First-principles data

When Ca2VN3 [C2/c] is calculated with the Bethe-Salpeter equation for an X-ray absorption spectrum (on r²SCAN's bands) (remark: at one of N's 4 sites), the σ_abs at the first N K-edge XAS peak (BSE) is 1.97 Mb.
We ran the Bethe-Salpeter equation for an X-ray absorption spectrum (on r²SCAN's bands) on baddeleyite-type NNbO [P2_1/c, monoclinic] and found that its σ_abs at the first N K-edge XAS peak (BSE) is 1.63 Mb.
We ran the Bethe-Salpeter equation for an X-ray absorption spectrum (on r²SCAN's bands) on MgCN2 [R-3m] (element: N) and found that its σ_abs at the first N K-edge XAS peak (BSE) is 4.52 Mb.
When ZnCN2 [I-42d] is calculated with the Bethe-Salpeter equation for an X-ray absorption spectrum (on r²SCAN's bands), the σ_abs at the first N K-edge XAS peak (BSE) is 3.71 Mb.
We ran the Bethe-Salpeter equation for an X-ray absorption spectrum (on r²SCAN's bands) on HoNO4 [Aem2, orthorhombic] and found that its σ_abs at the first N K-edge XAS peak (BSE) is 7.11 Mb.
We ran the Bethe-Salpeter equation for an X-ray absorption spectrum (on r²SCAN's bands) on AlNOZn [Pca2_1, orthorhombic] and found that its σ_abs at the first N K-edge XAS peak (BSE) is 1.84 Mb.
When Li5NCl2 [R-3m] is calculated with the Bethe-Salpeter equation for an X-ray absorption spectrum (on r²SCAN's bands), the σ_abs at the first N K-edge XAS peak (BSE) is 2.89 Mb.
When chalcopyrite-type CuN2P is calculated with the Bethe-Salpeter equation for an X-ray absorption spectrum (on r²SCAN's bands), the σ_abs at the first N K-edge XAS peak (BSE) is 3.34 Mb.
When orthorhombic N2SnZn [Pna2_1, orthorhombic] (element: N, site: N2) is calculated with the Bethe-Salpeter equation for an X-ray absorption spectrum (on r²SCAN's bands) (remark: at one of N's 2 sites), the σ_abs at the first N K-edge XAS peak (BSE) is 2.05 Mb.
When Cd(NH2)I [Pnma] is calculated with the Bethe-Salpeter equation for an X-ray absorption spectrum (on r²SCAN's bands), the σ_abs at the first N K-edge XAS peak (BSE) is 2.74 Mb.
When Al6C3N2 [R-3m, rhombohedral] is calculated with the Bethe-Salpeter equation for an X-ray absorption spectrum (on r²SCAN's bands), the σ_abs at the first N K-edge XAS peak (BSE) is 1.79 Mb.
When LiNO3 [R-3c, rhombohedral] is calculated with the Bethe-Salpeter equation for an X-ray absorption spectrum (on r²SCAN's bands), the σ_abs at the first N K-edge XAS peak (BSE) is 7.22 Mb.
We ran the Bethe-Salpeter equation for an X-ray absorption spectrum (on r²SCAN's bands) on BaN2Zr [P4/nmm, tetragonal] (remark: at one of N's 2 sites) and found that its σ_abs at the first N K-edge XAS peak (BSE) is 2.60 Mb.
When N4O12Ti [P2_1/c, monoclinic] is calculated with the Bethe-Salpeter equation for an X-ray absorption spectrum (on r²SCAN's bands) (remark: at one of N's 4 sites), the σ_abs at the first N K-edge XAS peak (BSE) is 7.17 Mb.
We ran the Bethe-Salpeter equation for an X-ray absorption spectrum (on r²SCAN's bands) on (C2H10N2)Br2 [C2/m, monoclinic] and found that its σ_abs at the first N K-edge XAS peak (BSE) is 8.16 Mb.
We ran the Bethe-Salpeter equation for an X-ray absorption spectrum (on r²SCAN's bands) on N6Sr5Ti2 [C2/c, monoclinic] (remark: at one of N's 3 sites) and found that its σ_abs at the first N K-edge XAS peak (BSE) is 1.97 Mb.
We ran the Bethe-Salpeter equation for an X-ray absorption spectrum (on r²SCAN's bands) on Ba3N2Sb2Sr3 [P6_3/mmc, hexagonal] and found that its σ_abs at the first N K-edge XAS peak (BSE) is 1.94 Mb.
When BaHf4N6 [Cmcm, orthorhombic] (element: N, site: N4) is calculated with the Bethe-Salpeter equation for an X-ray absorption spectrum (on r²SCAN's bands) (remark: at one of N's 4 sites), the σ_abs at the first N K-edge XAS peak (BSE) is 1.44 Mb.
We ran the Bethe-Salpeter equation for an X-ray absorption spectrum (on r²SCAN's bands) on Mg5N4Zn [Pmmn, orthorhombic] (remark: at one of N's 2 sites) and found that its σ_abs at the first N K-edge XAS peak (BSE) is 2.68 Mb.
When INSr2 [R-3m, rhombohedral] is calculated with the Bethe-Salpeter equation for an X-ray absorption spectrum (on r²SCAN's bands), the σ_abs at the first N K-edge XAS peak (BSE) is 2.75 Mb.
We ran the Bethe-Salpeter equation for an X-ray absorption spectrum (on r²SCAN's bands) on C3In2N6 [R-3c, rhombohedral] and found that its σ_abs at the first N K-edge XAS peak (BSE) is 2.21 Mb.
When CuN3 [I4_1/amd, tetragonal] is calculated with the Bethe-Salpeter equation for an X-ray absorption spectrum (on r²SCAN's bands) (remark: at one of N's 2 sites), the σ_abs at the first N K-edge XAS peak (BSE) is 5.28 Mb.